formula & symmetry & method & largest single-site spin moment (m_max) [Bohr magnetons] \\
\hline
MnO8Ta2Zn2 & C2/c & r²SCAN & 4.540 \\